3C-silicon carbide, substitutional vanadium impurity at the silicon site, 3C, charge state -1, total spin 1, close to Td | PBEsol on HSE06 geometries (remark: not a gapped ground state in this method) | net spin magnetization summed over all C sites: 0.17 electrons | net spin magnetization summed over all Si sites: 0.66 electrons | net spin magnetization summed over all V sites: 1.17 electrons
cubic carbon (C) in Fd-3m, nickel on a lattice site, q = -2, S = 1, approx. C3v | DD-PBE0 on HSE06 geometries | net spin magnetization summed over all C sites: 0.88 electrons | net spin magnetization summed over all Ni sites: 1.12 electrons